Calculated properties

HfNiAu [Pnma], (001) surface, no spin
functional: r²SCAN
vacuum work function: 4.7 eV

rhombohedral Co4Ga3Ge [R3]
functional: r²SCAN
net magnetic moment μ: 0.4 μB/atom

tetragonal CdAs2 [P43212]
functional: HSE
net magnetic moment μ: 0.0 μB/atom

tetragonal AgAl3Sb2Te2 [P-4m2]
functional: r²SCAN
net magnetic moment μ: 0.0 μB/atom